[r2SCAN+rVV10] otherwise uncovered (2×1) Si(001) with SB steps in the rebonded configuration, reaction SiH2Cl* → SiH2* + Cl* (decomposition of an adsorbed fragment; the group's Cl moves to a surface Si atom that is three or more bonds from its site, and its Si atom bonds to a surface Si atom that is bonded to its site) at two neighbouring rebonded atoms at a step's foot (Si-SiH2Cl and Si-Cl), slab model with a 4.73 nm² lateral cell (remark: a bare dimer is flat rather than buckled in some state; the steps were kept buckled, though a level form with spins is lower in some methods): length of the new Cl-Si bond in the product = 2.08 Å, length of the new Si-Si bond in the product = 2.35 Å